Formula, Case, Method, Remark, Stable charge across the gap of Ge [e]
O dangling bond (backed by one Ge) with F in place of the O near the interface of GeO2 on Ge(001) (model 2), 4.3 Å from interface 2 on the amorphous GeO2 side, HISS, one site in one model; shallow levels aren't counted, 0.00